Within r2SCAN ΔSCF on r2SCAN+rVV10 geometries, a surface Mo atom (bonded to 10 Mo, and to N and Hf of the adsorbate; 0.1 Å above the adsorbate-free surface's top heavy atom) beside intact adsorbed Hf(NMe2)4 on bare Mo(110) (coverage 0.89 per nm²) (remark: its lab check passed, but had no case like this) is found to have a Mo 3d5/2 core-level binding energy relative to EF (calibrated against one experimental peak) of 227.71 eV, a Mo 3d5/2 core-level shift with respect to the substrate line of -0.18 eV, a Mo 3d5/2 core-level shift excluding final-state screening, relative to the same line of the substrate of -0.09 eV and a final-state component of the Mo 3d5/2 CLS (referenced to the substrate line) of -0.09 eV.